[DFT-LDA] TaMoIr2 (P4/mmm, No. 123): average DOS within approximately ±0.4 eV of the Fermi level = 0.780 states/eV per atom
[HSE] TaPt12In3 (P4/mmm, No. 123): average DOS within approximately ±0.4 eV of the Fermi level = 0.411 states/eV per atom
[DFT-LDA] SnGeSi4 (I-4m2, No. 119), neutral antisite Ge on the Sn sublattice (Ge_Sn), 30-site supercell: computed largest energy gap near the Fermi level = 0.309 eV, computed electronic gap between occupied and empty levels = 0.309 eV
[r2SCAN+SOC] Mo3B2 (P4/mbm, No. 127): average DOS within approximately ±0.4 eV of the Fermi level = 0.481 states/eV per atom
[HSE12s] Ta7Mo (P-1): average DOS within approximately ±0.4 eV of the Fermi level = 1.019 states/eV per atom
[r²SCAN] BaMn2Bi2 (P2_1/m, No. 11) (remark: not the ground state): cell volume per atom = 29.9 Å³/atom
[LAK] Bi-I, Sb substitutional (Sb_Bi), on 1 of 32 sublattice sites (remark: doubtful: it includes the strain energy of another functional's geometry): substitution energy E_sub = 0.06 eV
[GGA-PBEsol] Fe13Si2 (P-1, No. 2), Pb incorporated on the Si sublattice (Pb_Si), on 1 of 4 sublattice sites (remark: doubtful: it relaxed to a cell whose proportions differ from the given one's by over 8%): average DOS within approximately ±0.4 eV of the Fermi level = 0.871 states/eV per atom, spin polarization ratio near the Fermi energy = 12.63 %, total magnetization of the cell = 52.17 μ_B, maximum spin magnetic moment on a single atom = 2.393 μ_B
[HSE] (110) RuPdAs surface (F-43m, No. 216), 8.1 Å slab (remark: doubtful: it includes the strain energy of another functional's geometry): surface formation energy = 1.46 J/m^2
[HSE] (010) Sr2NiGe2 surface (C2/m, No. 12), 4.3 Å slab: average DOS within approximately ±0.2 eV of the Fermi level = 0.422 states/eV per atom
[r²SCAN] Ti2Sn (P6_3/mmc, No. 194): a-axis lattice constant = 4.734 Å, c lattice constant = 5.623 Å, theoretical density = 6.526 g cm⁻³, average nearest-neighbor distance ⟨d_NN⟩ = 2.759 Å, mean interatomic distance between titanium and its 11 nearest neighbouring atoms = 2.979 Å; vs experimental value: a = 4.65 Å (hP6)
[BEEF-vdW] ordered Ga0.5Al0.5Te (P-6m2, No. 187): computed largest energy gap near the Fermi level = 0.642 eV, computed electronic gap between occupied and empty levels = 0.642 eV
[r²SCAN] Rb2TiBrI5 (I4mm, No. 107), neutral antisite I on the Br sublattice (I_Br), 36 atoms per supercell, pure elements as reference: E_f = 0.60 eV
[HSE] (11-20) Co4PdNi surface (P3m1, No. 156), 5.1 Å slab (remark: doubtful: the run may have ended in a false, metastable or unconverged electronic or spin state): average DOS within approximately ±0.2 eV of the Fermi level = 0.194 states/eV per atom, spin polarization ratio near the Fermi energy = 64.35 %, maximum spin magnetic moment on a single atom = 2.257 μ_B
[HSE] Mg2Au4Sn (C2/m, No. 12), Ga incorporated on the Au sublattice (Ga_Au) (next to 8 Au and 6 Mg), on 1 of 24 sublattice sites (remark: doubtful): substitution energy E_sub = -0.35 eV
[GGA-PBEsol] Ca2Mn3O8 (C2/m) (remark: not the ground state): computed VBM–CBM gap = 0.84 eV